First-principles data

compound	space group	case	method	DOS near EF (about ±0.4 eV) [states/eV per atom]
monoclinic Au2 Cu3 Pt1	C2/m	neutral copper on the platinum site, 36 atoms/cell	SOGGA	0.302
tetragonal Mo6 Nb1 V1	P4/mmm	-	DFT-r2SCAN	0.516
Ti6C5O	C2/m	-	DFT-r2SCAN	0.265
tetragonal Al8 Co1 Sc2	P4/mmm	niobium-on-scandium substitution, 1 of 8 replaced	optB88-vdW	0.336